DFT results

Mg2NOSc6 [Fm-3m]; SevenNet-0 (machine-learned potential); polycrystalline longitudinal elastic wave velocity vl: 6.961 km s⁻¹; polycrystalline shear wave velocity: 3.645 km s⁻¹; Debye temperature ΘD from the average sound velocity: 462.3 K
As2GaIn [Pmm2]; PBEsol; density: 6.751 g/cm^3; mean NN distance: 2.755 Å; a: 5.324 Å; b-axis lattice constant: 5.333 Å; lattice parameter c: 2.897 Å; As-site bond length averaged over the 6 nearest neighbours: 2.803 Å
IrPdO4 [Cmmm], +2.25% biaxial strain in the (001) plane; r2SCAN; softest optical mode frequency at q = 0 (negative if unstable): -57.85 cm⁻¹
Ge3SiTa8 [P422]; MACE-MPA-0 (machine-learned potential); softest optical mode frequency at q = 0 (negative if unstable): 72.91 cm⁻¹
Ag2Sn [C2/c]; PBEsol; resistivity ρ at 300 K: 16 uOhm cm
ZrPt2S2Se4 [P3m1], +3% shear strain between [11-20] and [1-100]; LDA; density of states within about 0.2 eV of the Fermi energy: 0.135 states/eV per atom
Cd6TeS5 [P1]; r2SCAN; ΔEf: -0.7 eV/atom
HfZr2S2Se4 [P3m1], +1.5% biaxial strain in the (0001) plane, other dimensions held; PET-OMAD-S+D3(BJ) (machine-learned potential) (remark: without LO-TO splitting); maximum zone-center phonon frequency (no LO-TO splitting): 317 cm⁻¹
As4HgIn4Se [R3m]; HSE06; calculated lowest direct band-gap energy E_dir: 0.268 eV
Pd2PtSn [P4/mmm], -1.5% equibiaxial strain in (001); r2SCAN; a: 3.931 Å; lattice parameter c: 4.113 Å; density: 13.76 g/cm^3; mean NN distance: 2.780 Å; minimum first-shell distance around Pd: 2.780 Å; maximum first-shell Pd–neighbour separation r_max: 2.845 Å
HfPd6Zn [P4/mmm], (001) plane strained biaxially by +1.5%, remaining dimensions unchanged; HISS; calculated bandgap energy: 0.0 eV
GePd3Pt3Si2 [P-6]; PBEsol; B0: 214 GPa
Al2NiRu [I-4m2]; HSE06 (remark: without LO-TO splitting); maximum zone-center phonon frequency (no LO-TO splitting): 381 cm⁻¹
A15 AuV3; HSE06; density of states within about 0.4 eV of the Fermi energy: 0.809 states/eV per atom
Hf2Nb5S12Ta [P1]; GFN1-xTB (tight binding); mean atomic volume: 21 Å3/atom
L12 Ir3Nb, +2.25% equibiaxial strain in (001); SevenNet-l3i5 (machine-learned potential) (remark: without LO-TO splitting); maximum zone-center phonon frequency (no LO-TO splitting): 170 cm⁻¹